First-principles data

* Ba3Fe2O7 (I4/mmm, #139): r2SCAN+U interband imaginary permittivity ε″ at 3 eV 5.6, interband imaginary permittivity ε″ at 5 eV 1.0